Computed values

Task: estimate the r²SCAN result for AgGa8Al6 in P-3.
Answer: average Bader charge of Ag -1.37 e, average Bader charge of Ga -0.64 e and average Bader charge of Al 1.08 e

Task: estimate the r²SCAN result for Zr2P2O12S in Pc.
Answer: average Bader charge of Zr 2.83 e, average Bader charge of P 3.92 e, average Bader charge of S 4.18 e and average Bader charge of O -1.47 e

Q: What does r²SCAN give for La4RuRh in C2/c?
A: The number of 5d electrons per lanthanum atom in filled states is 2.1, the DOS-weighted average of E − EF over occupied La 5d states is -1.83 eV, the number of 4f electrons per lanthanum atom in filled states is 0.2, the DOS-weighted average of E − EF over occupied La 4f states is -1.98 eV, the number of 4d electrons per ruthenium atom in filled states is 7.4 and the DOS-weighted average of E − EF over occupied Ru 4d states is -2.31 eV.

Task: estimate the r2SCAN+U result for the bismuth chromium oxide BiCrO4 in Cmmm.
Answer: modulus of the Cr atomic spin moment with SO coupling 2.41 μ_B

Task: estimate the r²SCAN result for C10H11F4N3O6 in C2.
Answer: r2SCAN gap without SOC 4.74 eV

Task: estimate the r2SCAN+U result for Ba2Ti2O5 in Pmmm.
Answer: worst-axis resistivity scaling figure of merit ρ0 × λ 115 ×10⁻¹⁶ Ω m² and current spin polarisation P -12 %

Q: What does r²SCAN give for Zr3InN in Pmmm?
A: The interband part of Im ε(ω) at a photon energy of 3 eV is 14 and the interband part of Im ε(ω) at a photon energy of 5 eV is 9.0.

Q: What does r²SCAN give for VNi4Pt4 intermetallic in I4/mmm?
A: The CIELAB lightness is 88, the CIELAB red-green coordinate a* is -1, the CIELAB b* (+ yellow, − blue) is 1 and the CIE 1976 a,b chroma is 1.

Q: What does r2SCAN+rVV10 give for CoCl2O8 in R-3?
A: The site-resolved magnetic moment (Co) is 2.59 μ_B.

Task: estimate the r²SCAN result for MgPdZnIn intermetallic in Pmmm.
Answer: average Bader charge of Mg 1.59 e, average Bader charge of Pd -1.14 e, average Bader charge of Zn -0.40 e and average Bader charge of In -0.05 e

Task: estimate the r²SCAN result for CaIr4Si2 in P42/mnm.
Answer: CIELAB lightness 76, CIELAB red-green coordinate a* 2, CIELAB b* (+ yellow, − blue) -3 and CIE 1976 a,b chroma 4

Q: What does r2SCAN+rVV10 give for C22H24N2NiO8 in P-1?
A: The volume per atom is 8.6 Å³ per atom.

Q: What does r²SCAN give for HoGa6 intermetallic in P4/nbm?
A: The CIELAB lightness is 84, the CIELAB red-green coordinate a* is 2, the CIELAB b* (+ yellow, − blue) is -2 and the CIE 1976 a,b chroma is 3.

Q: What does r²SCAN give for ZrSiS in P4/nmm?
A: The density of states at the Fermi level is 0.12 per eV per atom.

Q: What does r²SCAN give for the nickel tin germanide Ni9Sn2Ge in P4/mmm?
A: The volume per atom is 12.0 Å³ per atom.

Task: estimate the r²SCAN result for PdPt5Zn2 intermetallic in Pbam.
Answer: theoretical energy band gap 0.00 eV

Task: estimate the r²SCAN result for SrPtAl3 intermetallic in I4mm (remark: metallic, and in good metals electrons carry most of the heat).
Answer: carrier thermal conductivity at room temperature according to the Wiedemann–Franz law 52 W/(m·K), B/G 1.98, longitudinal speed of sound 4.83 km/s, shear wave velocity 2.66 km/s, average elastic wave velocity vm 2.96 km/s, θ_Debye 321 K and minimum lattice thermal conductivity κ_min 0.75 W/(m·K)

Task: estimate the r²SCAN result for rock-salt NaCl in Fm-3m.
Answer: effective mass of electrons 0.41 m₀

Task: estimate the r²SCAN result for Pb4B2O10S in P2_1/c.
Answer: electron effective mass at 4° from the normal to the ab plane 0.52 m₀, effective electron mass at 4° to the a direction 0.74 m₀ and effective electron mass in the b direction 2.1 m₀

Q: What does HSE give for the francium europium chloride FrEuCl3 in P4/mbm?
A: The theoretical energy band gap is 2.91 eV.

Q: What does r2SCAN+rVV10 shifted to the HSE06 gap give for C15H15ClN2O3 in P-1?
A: The RI (long-wavelength limit) is 1.73, the high-frequency dielectric constant ε∞ is 3.00, the n at 589 nm is 1.78, the zero-frequency electronic birefringence Δn(0) is 0.250, the 589 nm birefringence is 0.310 and the reciprocal dispersive power is 20.

Task: estimate the r²SCAN result for Pd2Au2In3 intermetallic in Cmmm.
Answer: average Bader charge of Pd -0.58 e, average Bader charge of Au -0.46 e and average Bader charge of In 0.70 e

Q: What does r2SCAN+rVV10 give for Cs2RbInBi2 intermetallic in Ibam?
A: The theoretical minimum direct energy gap is 0.57 eV and the theoretical SOC-corrected band gap is 0.19 eV.

Task: estimate the r²SCAN result for ScHf2Rh intermetallic in Immm.
Answer: CIELAB lightness 79, CIELAB red-green coordinate a* 0.00, CIELAB b* (+ yellow, − blue) 6 and CIE 1976 a,b chroma 6